Simulation summary

r²SCAN+D3(BJ) run on ZrSSe (space group C2/m, no. 12), phosphorus replacing sulfur (P(S)), site fraction 1/12 finished: substitution energy = 2.83 eV
DFT (PBE) run on FeBr₂, two-dimensional structure finished: density of states within about 0.4 eV of the Fermi level = 0.868 states/eV per atom, spin polarisation near the Fermi level = -99.90 %, largest spin moment on one atom = 3.495 μB
DFT (PBE) run on Nb3Mo4 (space group C2/m), (001) surface, 14.2 Å film finished: surface energy = 2.90 J/m2
DFT (PBEsol) run on ordered Ga₀.₂Al₀.₈As (space group Imm2, no. 44), (100) slab, 6.0 Å thick film finished: mean distance to the nearest neighbour = 2.450 Å, distance between the film's outermost nuclei = 4.518 Å, shortest distance between two atoms = 2.434 Å
DFT (PBE) run on TiMoN₂ (space group P6̄m2, no. 187), (112̄0) slab, 8.5 Å thick film finished: work function = 3.98 eV
RPBE run on Sr₂NbTiO₆ (space group P4/mmm, no. 123) finished: density of states within about 0.4 eV of the Fermi level = 0.197 states/eV per atom
PBE+D3(BJ) run on ZrTe2 (space group P-3m1), sheet, 2 layers finished: work function = 4.88 eV
DFT (PBEsol) run on In₄AsP₂Sb (space group I4̄2m, no. 121) finished: highest zone-centre vibration of the computed cell = 298.3 cm⁻¹, energy of mixing from In4P3Sb and In4As3Sb in the I-42m structure = 7.513 meV/atom
DFT-LDA run on TaSiAs (space group P4/nmm) finished: density of states within about 0.2 eV of the Fermi level = 0.247 states/eV per atom
DFT (PBE) run on Na₂PdC₂ (space group P3̄m1, no. 164), (112̄0) slab, 4.5 Å thick film (remark: doubtful: it includes the strain energy of another functional's geometry) finished: surface energy = 0.42 J/m2
r2SCAN meta-GGA run on PtSn₄ (space group Ccce, no. 68) finished: density of states within about 0.2 eV of the Fermi level = 0.285 states/eV per atom
DFT (PBEsol) run on ordered Mg₀.₅Cd₀.₅Te (space group P3m1, no. 156), neutral vacant cadmium site (Va(Cd)), simulation box of 36 atoms (remark: doubtful) finished: net spin moment of the cell = 0.229 μB, largest spin moment on one atom = 0.026 μB
DFT (PBE) run on zincospiroffite (Zn₂Te₃O₈), (001) slab, 11.5 Å thick film finished: electron affinity = 2.53 eV
PET-OMat-S (machine-learned potential) run on ordered Hf₀.₅Ti₀.₅N (space group P2/m, no. 10), neutral hydrogen interstitial defect (Hᵢ), 24 atoms per supercell, pure elements as reference finished: formation energy = 1.79 eV
HSEsol run on HgZnSSe (space group P3m1), (11-20) surface, 4.0 Å film finished: electron affinity = 3.53 eV
PET-OMat-S (machine-learned potential) run on PtHgSn (space group F4̄3m, no. 216), (110) slab, 9.1 Å thick film finished: surface energy = 0.61 J/m2